formula, symmetry, system, experimental value, theory, remark, result
Ta-Cu compound TaCu, "P4/nmm, No. 129", (102) slab, -, r²SCAN+rVV10, -, surface formation energy 2.6 J/m2
ordered Ga0.2Al0.8Sb, "Imm2, No. 44", -, "Ga0.2Al0.8Sb (alloy, F-43m): band gap = 1.49 eV (300 K, cast ingot, p-type 8.6e17 to 2.8e18 cm-3, optical)", DFT-HSE06, -, calculated smallest direct gap 1.79 eV; bandgap calculated with spin–orbit coupling (SOC) 1.35 eV
rhodium platinum silicide RhPt3Si8, "Pm-3m, No. 221", -, -, DFT-r2SCAN, -, atomic volume 16 A^3/atom
antiperovskite Y3AlC, -, (210) slab, -, r²SCAN+rVV10, -, surface formation energy 1.7 J/m2
Sb2TeSe2, "R-3m, No. 166", interstitial antimony, -, a hydrogen-like model (on r²SCAN+rVV10's band mass), a hydrogen-like estimate, donor ionisation energy E_C − E_D calculated with HSE06 0.00 eV
manganese orthotitanate (Mn2TiO4), "P4322, No. 95", face: (1 1 0), -, r²SCAN+U, -, overpotential for water oxidation to O₂ 0.87 V; reaction Gibbs energy ΔG of the OH-to-O step 2.10 eV; OH adsorption free energy 0.55 eV
Mn-Al compound MnAl5, "P-62m, No. 189", -, -, DFT-r2SCAN, -, minimum site-exchange energy of two unlike atoms 0.24 eV
strontium scandium oxide Sr2Sc2O5, "Ima2, No. 46", -, -, r²SCAN+rVV10, -, K_0 119 GPa